Crystal & Case & Functional & Remark & Reactive adsorption energy from the gas (negative if exothermic) [eV] \\
\hline
SiH2I2 adsorbed on bare InP(110) & coverage 0.68 per nm², reacted: split into SiH2I (on In and P) and I (on In), 1 I-Si bond opened & HSE06-D3//r2SCAN+rVV10 & the same calculation in r2SCAN+rVV10 missed its lab check; other products may be lower & -2.44 \\
HCl(ads) on bare monoclinic-phase ZrO2(-111) & coverage 0.75 per nm², reacted: split into Cl (on Zr) and H (on O), 1 Cl-H bond opened & RPBE-D3//r2SCAN+rVV10 & not checked against measurements & -1.69 \\